First-principles data

* amorphous Al₂O₃ with a surface F density of 7.2 nm⁻², MoF6 adsorbed, 1.11 nm² supercell: transition-state theory on HSE06-D3(BJ)//r2SCAN+rVV10 (remark: not checked against measurements; a lower, reacted state exists; includes a rearrangement of the surface; one patch of a glass that a learned potential made; the slab has a lower form) Arrhenius activation energy of molecular desorption at 250 °C 1.91 eV, log10 of the first-order rate constant for molecular desorption in s⁻¹ at 150 °C -4.8, log10 of the first-order rate constant for molecular desorption in s⁻¹ at 250 °C -0.4, log10 of the first-order rate constant for molecular desorption in s⁻¹ at 350 °C 2.5, log10 of the first-order rate constant for molecular desorption in s⁻¹ at 450 °C 4.6
* Ti₅Si₃(0001) slab with one F atom substituted at the Si site 5.1 Å below its Si/Ti-terminated surface, off-site relaxation of F: rev-vdW-DF2 (remark: run without spin, though it may be magnetic) height of F relative to the top atomic plane of the clean surface -5.66 Å, displacement Δr of F from its nominal lattice site 0.94 Å, distance from the fluorine atom to its nearest titanium neighbor 2.08 Å, atoms-in-molecules (AIM) charge of fluorine -0.87 e, largest atomic displacement in the host lattice 0.15 Å
* CN* adlayer on HfSi(210) (Si termination, b < c < a), surface cell area 1.07 nm²: r2SCAN+rVV10//rev-vdW-DF2 (remark: not checked against measurements; at best metastable in rev-vdW-DF2; lies above a mixture of thinner and denser layers in rev-vdW-DF2) coverage-dependent average formation energy per adsorbate, θ = 8.4 nm⁻², relative to CH₄, NH₃ and H₂ in the gas phase 2.86 eV
* gas-phase dissociative electron attachment e⁻ + SiCl2(OiPr) → SiCl(OiPr) + Cl⁻: r2SCAN-D4//ωB97X-D3(BJ) (remark: not checked against measurements) thermodynamic threshold (T = 0 K) -0.56 eV
* gaseous HfMe4⁺, doublet, cation of: tetramethylhafnium: ωB97X-D3(BJ) ZPE correction 3.654 eV
* amorphous InGaZnO₄ quenched at 3 K/ps, O atom (bonded to 1 In, 1 Ga and 2 Zn at 1.92 to 2.13 Å), defect-free, melt-quenched sample 7: r2SCAN with semicore states (remark: such values missed their lab check; a learned potential made the glass) ¹⁷O quadrupolar coupling constant C_Q -2.17 MHz
* N on Se's site in free-standing monolayer InSe: HSE06 hybrid DFT (remark: such values missed their lab check) (0/+1) charge transition level above the VBM 0.21 eV, (0/+1) charge transition level below the CBM 2.06 eV, CTL (+1/0) w.r.t. vacuum -6.22 eV, (−1/0) charge transition level above the VBM 1.35 eV, (−1/0) charge transition level below the CBM 0.92 eV, CTL (0/-1) w.r.t. vacuum -5.08 eV
* Ag + Hf system (two neutral atoms in free space), lab energies for Hf on stationary Ag, classical scattering off the repulsive wall of the lowest electronic state found: scalar-relativistic r2SCAN (remark: not checked against measurements) nuclear stopping cross section at 265 eV 626 eV Å², nuclear stopping cross section at 796 eV 1240 eV Å², nuclear stopping cross section at 2655 eV 2430 eV Å², nuclear stopping cross section at 7964 eV 4140 eV Å²